Calculated properties

Task: estimate the PBEsol result for Si substituting for Ta at the (11-21) twin boundary in WC-type TaN (one solute atom per 0.66 nm²) (remark: not checked against measurements).
Answer: segregation energy from a substitutional site in bulk TaN (negative if bound) (most stable site) -2.55 eV